YSc2Al3N6 in P3m1
functional: r2SCAN meta-GGA
bulk modulus: 223 GPa

orthorhombic ordered ScSi0.5Ge0.5 in Amm2
functional: DFT (PBEsol)
bulk modulus: 103 GPa

Ba2Cu2STeSe in Cm
functional: DFT (PBEsol)
bulk modulus: 50 GPa

Cu4Zn2SiGeS8 in Pm
functional: DFT (PBEsol)
bulk modulus: 88 GPa

orthorhombic Hf-Mn-Ni-Ir compound Hf6Mn3NiIr2 in Immm
functional: DFT (PBEsol)
bulk modulus: 194 GPa

rhombohedral hafnium tungsten nitride HfW2N3 in R32
functional: PET-MAD-S 1.6 (machine-learned potential)
bulk modulus: 304 GPa

tetragonal lanthanum nickel phosphide La2Ni3P4 in P-4m2
functional: PET-OMat-S (machine-learned potential)
bulk modulus: 118 GPa

rhombohedral HgBe3S3Se in R3m
functional: DFT (PBEsol)
bulk modulus: 79 GPa

Hf4ZrS6Se4 in P3m1
functional: PET-MAD-S 1.6+D3(BJ) (machine-learned potential)
bulk modulus: 36 GPa

tetragonal iridium nickel silicide IrNiSi4 in P4/mmm
functional: HSE06 hybrid DFT
bulk modulus: 186 GPa

MgSbS in Pmn21
functional: MACE-MPA-0 (machine-learned potential)
bulk modulus: 49 GPa

ScInSe2 in R-3m
functional: DFT (PBEsol)
bulk modulus: 47 GPa

rhombohedral ordered In0.2Ga0.8As0.2P0.8 in R3m
functional: DFT (PBEsol)
bulk modulus: 77 GPa

Mo3Pb in Pm-3n
functional: DFT (PBEsol)
bulk modulus: 222 GPa

rhombohedral lanthanum scandium oxide LaSc3O6 in R-3
functional: PET-OMat-S (machine-learned potential)
bulk modulus: 127 GPa

tetragonal Pd-Au-Cu compound Pd2AuCu3 in P4/mmm
functional: HSE06 hybrid DFT
bulk modulus: 147 GPa

tetragonal Mo-Rh-Zn compound MoRh2Zn in P4/mmm
functional: HSE06 hybrid DFT
bulk modulus: 234 GPa

tetragonal zinc lead phosphide ZnPbP2 in I-42d
functional: DFT (PBEsol)
bulk modulus: 64 GPa

monoclinic AuNO2F6 in P2/m
functional: rVV10
bulk modulus: 22 GPa

CsRb3Sr2Ca2As4 in Fmm2
functional: SevenNet-l3i5 (machine-learned potential)
bulk modulus: 16 GPa

orthorhombic ordered Sn0.1Si0.9 in Imm2
functional: DFT (PBEsol)
bulk modulus: 86 GPa

rhombohedral ordered Hg0.4Cd0.6S0.8Se0.2 in R3m
functional: Stillinger-Weber (force field)
bulk modulus: 61 GPa

orthorhombic Ti-Cu-Al compound TiCuAl in Imma
functional: DFT (PBEsol)
bulk modulus: 135 GPa

rhombohedral ordered SnS0.125Se0.375Te0.5 in R-3m
functional: DFT (PBEsol)
bulk modulus: 53 GPa